When MoOI on a tetragonal MoSi₂(110) surface terminated by both Mo and Si atoms is calculated with RPBE//rev-vdW-DF2 (remark: the same calculation in rev-vdW-DF2 missed its lab check on binding energies), the harmonic free energy of adsorption at 10 Pa and 200 °C is -2.71 eV, the harmonic free energy of adsorption at 10 Pa and 300 °C is -2.41 eV and the harmonic free energy of adsorption at 10 Pa and 400 °C is -2.11 eV. When adsorbed (CH₃)₂NNH₂ on Mo(110) is calculated with r2SCAN+rVV10//rev-vdW-DF2 (remark: the same calculation in rev-vdW-DF2 missed its lab check on binding energies), the harmonic free energy of adsorption at 10 Pa and 200 °C is -0.59 eV, the harmonic free energy of adsorption at 10 Pa and 300 °C is -0.31 eV and the harmonic free energy of adsorption at 10 Pa and 400 °C is -0.04 eV. We ran optB88-vdW//rev-vdW-DF2 on AlH2(Me-amd) adsorbed on Ru(0001) (Me-amd: N,N'-dimethylacetamidinate) (remark: the same calculation in rev-vdW-DF2 missed its lab check on binding energies; some starts fell apart, so it may be short-lived) and found that its harmonic free energy of adsorption at 10 Pa and 200 °C is -2.16 eV, its harmonic free energy of adsorption at 10 Pa and 300 °C is -1.90 eV and its harmonic free energy of adsorption at 10 Pa and 400 °C is -1.63 eV. We ran r2SCAN+rVV10//rev-vdW-DF2 on Si3H8 adsorbed on Si-terminated PtSi(011) (axes b < a < c) (remark: the same calculation in rev-vdW-DF2 missed its lab check on binding energies) and found that its harmonic free energy of adsorption at 10 Pa and 200 °C is 0.71 eV, its harmonic free energy of adsorption at 10 Pa and 300 °C is 0.95 eV and its harmonic free energy of adsorption at 10 Pa and 400 °C is 1.19 eV. When AlH2Cp adsorbed on Al-terminated θ-CuAl2(001) is calculated with RPBE//rev-vdW-DF2 (remark: the same calculation in rev-vdW-DF2 missed its lab check on binding energies), the harmonic free energy of adsorption at 10 Pa and 200 °C is 0.23 eV, the harmonic free energy of adsorption at 10 Pa and 300 °C is 0.50 eV and the harmonic free energy of adsorption at 10 Pa and 400 °C is 0.76 eV. We ran rev-vdW-DF2 on adsorbed Al(Me-amd)I2 on NiAl(110) with Al/Ni termination (Me-amd: N,N'-dimethylacetamidinate) (remark: this method missed its lab check on binding energies; some starts fell apart, so it may be short-lived) and found that its harmonic free energy of adsorption at 10 Pa and 200 °C is -0.08 eV, its harmonic free energy of adsorption at 10 Pa and 300 °C is 0.26 eV and its harmonic free energy of adsorption at 10 Pa and 400 °C is 0.60 eV. When SiH2Cl2 adsorbed on Rh(211) is calculated with r2SCAN+rVV10//rev-vdW-DF2 (remark: the same calculation in rev-vdW-DF2 missed its lab check on binding energies; the slab's lower magnetic state isn't used), the harmonic free energy of adsorption at 10 Pa and 200 °C is 0.10 eV, the harmonic free energy of adsorption at 10 Pa and 300 °C is 0.34 eV and the harmonic free energy of adsorption at 10 Pa and 400 °C is 0.58 eV. When Zn(C2H5)(dmap) adsorbed on Ni(111) (dmap: 1-dimethylamino-2-propoxide) is calculated with optB88-vdW//rev-vdW-DF2 (remark: the same calculation in rev-vdW-DF2 missed its lab check on binding energies), the harmonic free energy of adsorption at 10 Pa and 200 °C is -0.96 eV, the harmonic free energy of adsorption at 10 Pa and 300 °C is -0.66 eV and the harmonic free energy of adsorption at 10 Pa and 400 °C is -0.36 eV.